Calculated properties

| crystal | symmetry | functional | remark | ΔHf [eV per atom] |
|---|---|---|---|---|
| TbY2Si6 | R-3m | PBEsol | not the ground state | -0.65 |
| Na5LiO6 | Cm, #8 | LDA | doubtful: it includes the strain energy of another functional's geometry | -1.35 |
| Pt4AlGe3 | Pm, #6 | PBEsol | - | -0.64 |
| BaPdO3 | P6322, #182 | r2SCAN+D3(BJ) | - | -1.61 |
| WS3 | P6/mmm, #191 | LDA | - | -0.29 |
| ScZrCo4 | F-43m, #216 | PET-OMat-S (machine-learned potential) | - | -0.34 |
| CuAuCdGeS3Te | P1 | vdW-DF3-opt2 | doubtful: it includes the strain energy of another functional's geometry | -0.28 |
| HfIn2Al | I-4m2, #119 | AM05 | - | -0.17 |
| GeSiC3 | R-3m | HSE06 | doubtful: it includes the strain energy of another functional's geometry | 0.45 |
| Sr3SiO5 | I4/mcm, #140 | PBEsol | - | -3.03 |
| HfTaO4 | I41md | HSE06 | - | -3.02 |
| Cs2MgGeTe4 | I-42m | PET-OMAD-S (machine-learned potential) | - | -0.70 |
| Ta4CuPtAl4 | Amm2, #38 | PET-OMat-S (machine-learned potential) | - | -0.34 |
| Pd2CoNi | C2/m, #12 | SevenNet-l3i5 (machine-learned potential) | - | 0.08 |
| HgBr3 | C2, #5 | LDA | doubtful: it includes the strain energy of another functional's geometry | -0.62 |
| MgPb2S3 | Immm | PET-OMAD-S (machine-learned potential) | - | -0.81 |
| B3GaAs4 | P3m1, #156 | PBEsol | - | 0.06 |
| Ca2ScAgO4 | P4/mmm | r2SCAN | - | -2.62 |
| MgHg2Se3 | Cmc21, #36 | optB86b-vdW | doubtful: it includes the strain energy of another functional's geometry | -0.49 |
| SnPtS2TeSe | C2/m | rVV10 | - | -0.40 |
| W3Mo | Ama2, #40 | r2SCAN | - | 0.10 |
| AlScIn2N4 | R-3m, #166 | r2SCAN | - | -0.78 |
| PtPd3 | I4/mmm | LDA | - | -0.02 |
| Ru2PtCuAl2 | C2 | SOGGA11 | - | -0.38 |